## As-on-Si defect in atomic layer 5 (site 1, next to 4 Si atoms) of the Si/amorphous Pt₀.₅₀Si₀.₅₀ junction, sample 3
r2SCAN meta-GGA results
excess volume introduced by the dopant: 2.75 Å3
energy change remaining after removal of the dopant: 0.0012 eV
magnitude of the irreversible volume change left after dopant removal: 0.28 Å3

## (101̄1) grain boundary in Ru with interstitial C at site 1
LDA (SIESTA, on a learned potential's structure, single-ζ) results
GB resistance-area product (RA): 0.6212 fΩ m²

## arsenic substituted for silicon at site 4 (next to 3 Ti and 3 Si) in atomic layer 1 of wide sample 1 of an amorphous Ti₀.₅₀Si₀.₅₀ contact on silicon
HSE06 + SOC results
energy of segregation from the bulk: -0.613 eV
ΔΦBn: -0.0374 eV

## P-on-Si defect in atomic layer 3 (site 4, next to 4 Si atoms) of the Si/amorphous Co₀.₅₀Si₀.₅₀ junction, sample 2
HSE06 + SOC results
energy of segregation from the bulk: -0.794 eV
ΔΦBn: -0.728 eV